Calculated properties

| compound | symmetry | method | result |
|---|---|---|---|
| tetragonal Zr5Fe4Co | #123 | DFT-r2SCAN | states at the Fermi level per eV per atom of its element (Zr 4d) 0.43; states at the Fermi level per eV per atom of its element (Fe 3d) 0.39; states at the Fermi level per eV per atom of its element (Co 3d) 0.29 |
| triclinic Na2CrTi2Se6 | #2 | DFT-r2SCAN | net moment 0.4 μB/atom |